compound	symmetry	system	theory	remark	total spin moment per cell [Bohr magnetons]	maximum local spin moment [Bohr magnetons]
MgSnO2 (magnesium tin oxide)	Pm	aluminum-for-magnesium substitution (site 2 of 3), 1-in-6 replacement	PBEsol+D3(BJ)	doubtful	0.002	0.000
FeSi-type ruthenium monosilicide	-	neutral silicon antisite on the ruthenium site, simulation box of 32 atoms	PBE	doubtful	0.449	0.046